Compound  Symmetry  Case  Method  Result
Heusler TmAu<sub>2</sub>In  Fm-3m  -  PBE  density of states N(E) averaged over approximately E<sub>F</sub> ± 0.2 eV 3.402 states/eV per atom; mean magnitude of the group velocity on the Fermi surface 1.205 10⁵ m/s; near-E<sub>F</sub> spin polarization -86.88 %; maximum local spin moment 1.334 μ_B
zirconium(IV) telluride (ZrTe<sub>2</sub>)  P-3m1  at 2 GPa  PBE+D3(BJ)  density of states N(E) averaged over approximately E<sub>F</sub> ± 0.2 eV 0.349 states/eV per atom; mean magnitude of the group velocity on the Fermi surface 5.728 10⁵ m/s; directionally averaged bare plasma frequency 3.538 eV; ω<sub>p</sub> (basal plane) 3.987 eV; c-axis Drude plasma frequency 2.398 eV; ⟨ρλ⟩ (orientational average) 24.24 10⁻¹⁶ Ω m²